PtSeTe in P3m1 by LDA (VWN) => electronic DOS in a window of about ±0.2 eV centered on the Fermi energy 0.345 states/eV per atom
SrLuAl4Ge4 in P2/m, under biaxial strain of +2.4% in the (001) plane by WC => electronic DOS in a window of about ±0.2 eV centered on the Fermi energy 0.245 states/eV per atom
cubic BaMoO3 by DFT (PBEsol) => electronic DOS in a window of about ±0.2 eV centered on the Fermi energy 0.363 states/eV per atom
PtPd2NiSi4 in Pm, under biaxial strain of -1% in the (001) plane by DFT (PBE) => electronic DOS in a window of about ±0.2 eV centered on the Fermi energy 0.316 states/eV per atom, E(ε) − E(0) 2.231 meV/atom, average in-plane stress (σxx + σyy)/2 (tensile > 0) -2.226 GPa
MnFe6Co in P4/mmm, -1.5% (001) biaxial strain, out-of-plane dimension fixed by DFT (PBEsol) => electronic DOS in a window of about ±0.2 eV centered on the Fermi energy 0.932 states/eV per atom, spin polarization ratio near the Fermi energy 26.32 %, maximum atom-resolved spin moment 2.232 Bohr magnetons
Fe2Co3Pd3 in P4mm by DFT (PBE) => electronic DOS in a window of about ±0.2 eV centered on the Fermi energy 0.756 states/eV per atom, spin polarization ratio near the Fermi energy -57.76 %, maximum atom-resolved spin moment 2.933 Bohr magnetons
WMoN2 in P-6m2, +3.6% shear strain between [1-100] and [0001] by DFT (PBEsol) => electronic DOS in a window of about ±0.2 eV centered on the Fermi energy 0.432 states/eV per atom, E(ε) − E(0) 12.15 meV/atom, shear stress 10.67 GPa
RuNiCu in P3m1 by DFT (PBE) => electronic DOS in a window of about ±0.2 eV centered on the Fermi energy 1.197 states/eV per atom, mean Fermi speed 2.961 10⁵ m/s
AuBiSe2 in R-3m by r2SCAN meta-GGA => electronic DOS in a window of about ±0.2 eV centered on the Fermi energy 0.204 states/eV per atom, mean Fermi speed 6.077 10⁵ m/s
InBeAs in P63/mmc, lattice parameters set to LiBeAs values by DFT (PBEsol) => electronic DOS in a window of about ±0.2 eV centered on the Fermi energy 0.373 states/eV per atom
ZrTiSi2 in Pmn21, +0.5% biaxial strain in the (001) plane by RPBE => electronic DOS in a window of about ±0.2 eV centered on the Fermi energy 0.298 states/eV per atom
AsSbNP in P3m1 by r2SCAN meta-GGA => electronic DOS in a window of about ±0.2 eV centered on the Fermi energy 0.299 states/eV per atom, mean Fermi speed 5.644 10⁵ m/s
CuNiAl in Pmmm by DFT-LDA => electronic DOS in a window of about ±0.2 eV centered on the Fermi energy 0.422 states/eV per atom, mean Fermi speed 6.333 10⁵ m/s
Ca2Y2CBi2 in P-6m2 by AM05 (remark: doubtful) => electronic DOS in a window of about ±0.2 eV centered on the Fermi energy 0.132 states/eV per atom
SrZrNi2Sb2 in R3m by MS2 => electronic DOS in a window of about ±0.2 eV centered on the Fermi energy 0.212 states/eV per atom
TiTaCu6 in Pmm2, +3.6% shear, axes [100] and [001] by revTPSS => electronic DOS in a window of about ±0.2 eV centered on the Fermi energy 0.481 states/eV per atom
YNbCS in R3m by DFT (PBEsol) => electronic DOS in a window of about ±0.2 eV centered on the Fermi energy 0.273 states/eV per atom, mean Fermi speed 3.445 10⁵ m/s
RuO2 in P42/mnm, under biaxial strain of -3.6% in the (001) plane by DFT (PBEsol) => electronic DOS in a window of about ±0.2 eV centered on the Fermi energy 0.506 states/eV per atom, E(ε) − E(0) 40.59 meV/atom, average in-plane stress (σxx + σyy)/2 (tensile > 0) -18.25 GPa
ZrNbCSi in R3m by AM05 => electronic DOS in a window of about ±0.2 eV centered on the Fermi energy 0.663 states/eV per atom, mean Fermi speed 3.649 10⁵ m/s
Hf3In2Ga3 in P-6m2 by r2SCAN meta-GGA => electronic DOS in a window of about ±0.2 eV centered on the Fermi energy 0.492 states/eV per atom
Ag2InSn in Cmmm, under biaxial strain of +1% in the (010) plane by r2SCAN meta-GGA (remark: doubtful) => electronic DOS in a window of about ±0.2 eV centered on the Fermi energy 0.292 states/eV per atom
LaIr3Si2 in P6/mmm by r²SCAN+rVV10 => electronic DOS in a window of about ±0.2 eV centered on the Fermi energy 0.291 states/eV per atom
HfZr4CN4 in R3m, -1.5% biaxial strain in the (0001) plane by optB86b-vdW => electronic DOS in a window of about ±0.2 eV centered on the Fermi energy 0.312 states/eV per atom
Fe2CoMn in R3m by BLYP (remark: doubtful) => electronic DOS in a window of about ±0.2 eV centered on the Fermi energy 1.339 states/eV per atom, mean Fermi speed 2.561 10⁵ m/s, spin polarization ratio near the Fermi energy -6.86 %, maximum atom-resolved spin moment 2.288 Bohr magnetons